DFT results

Calculations on a neutral missing Ni atom (VNi) in hexagonal perovskite RbNiCl3 (30-atom cell) with r2SCAN yield a total spin magnetic moment of the cell of 7.998 μ_B and a highest spin moment of any atom of 1.545 μ_B.
With r2SCAN0, we obtain for Ga substituting for Zn (site 5 of 6) in Zn3SeTe2 (P3m1) (5.56% Ga) (remark: doubtful) a total spin magnetic moment of the cell of 0.500 μ_B and a highest spin moment of any atom of 0.147 μ_B.
With PBEsol, we obtain for Y replacing Ba (YBa) in Ba2H3NO6 (P-62m, No. 189) (1 in 4) a total spin magnetic moment of the cell of 1 μ_B and a highest spin moment of any atom of 0.242 μ_B.
With PBE, we obtain for a neutral missing Ge atom (VGe) in rutile GeO2 (P42/mnm, No. 136) (24-atom cell) (remark: doubtful: the moment doesn't fit the electron count, so bands are partly filled on this k-mesh) a total spin magnetic moment of the cell of 3.887 μ_B and a highest spin moment of any atom of 0.590 μ_B.
Calculations on P replacing Si (PSi) (site 3 of 3) in ordered Ge0.25Si0.75 (P-6m2, No. 187) (16.7% P) with r2SCAN (remark: doubtful) yield a total spin magnetic moment of the cell of 0.134 μ_B and a highest spin moment of any atom of 0.024 μ_B.
Calculations on Ge replacing P (GeP) in InPS4 (C2, No. 5) (under +0.75% of biaxial strain in the (100) plane, 1 in 5) with r2SCAN+D3(BJ) (remark: doubtful: the moment doesn't fit the electron count, so bands are partly filled on this k-mesh) yield a total spin magnetic moment of the cell of 0.704 μ_B and a highest spin moment of any atom of 0.066 μ_B.
With SCAN, we obtain for a neutral missing La atom (VLa) in LaNbO4 (I41/a, No. 88) (24-atom cell) a total spin magnetic moment of the cell of 3 μ_B and a highest spin moment of any atom of 0.491 μ_B.
Calculations on Ni replacing Cu (NiCu) in Al2MnCu (P4/mmm, No. 123) (1 in 8) with PBEsol yield a total spin magnetic moment of the cell of 16.38 μ_B and a highest spin moment of any atom of 2.125 μ_B.
Calculations on a neutral missing Na atom (VNa) in Na2ThF6 (P-62m, No. 189) (27-atom cell) with r2SCAN+rVV10 yield a total spin magnetic moment of the cell of 1 μ_B and a highest spin moment of any atom of 0.099 μ_B.
With PBEsol+D3, we obtain for a neutral missing Zn atom (VZn) in ZnS (I-4m2, No. 119) (under -1.2% of biaxial strain in the (001) plane, 32-atom cell) (remark: doubtful: the moment doesn't fit the electron count, so bands are partly filled on this k-mesh) a total spin magnetic moment of the cell of 0.889 μ_B and a highest spin moment of any atom of 0.145 μ_B.
Calculations on Pb substituting for In (site 1 of 2) in In2GaAlN4 (I-4) (1 in 8) with PBE (remark: doubtful) yield a total spin magnetic moment of the cell of 0.110 μ_B and a highest spin moment of any atom of 0.016 μ_B.
Calculations on Mn substituting for Cr in Cr2O3 (R-3c) (1 in 16) with r2SCAN yield a total spin magnetic moment of the cell of 1 μ_B.
Calculations on a neutral Br self-interstitial (Br_i) in CdCl2-type CdBr2 (R-3m, No. 166) (36-atom cell) with PBE+D3(BJ) yield a total spin magnetic moment of the cell of 1 μ_B and a highest spin moment of any atom of 0.357 μ_B.
Calculations on a neutral missing O atom (VO) (5-fold site) in KNbO3 (Amm2, No. 38) (30-atom cell) with PBEsol (remark: doubtful: the moment doesn't fit the electron count, so bands are partly filled on this k-mesh) yield a total spin magnetic moment of the cell of 0.501 μ_B and a highest spin moment of any atom of 0.081 μ_B.
With PBE+D3(BJ), we obtain for a neutral missing Mg atom (VMg) in MgCd2ZnO4 (Pm, No. 6) (32-atom cell) a total spin magnetic moment of the cell of 1.993 μ_B and a highest spin moment of any atom of 0.313 μ_B.
Calculations on vanadium replacing Ti in ordered Hf0.5Ti0.5O2 (I-4m2, No. 119) (1 in 5) with r2SCAN+D3(BJ) yield a total spin magnetic moment of the cell of 1 μ_B and a highest spin moment of any atom of 0.833 μ_B.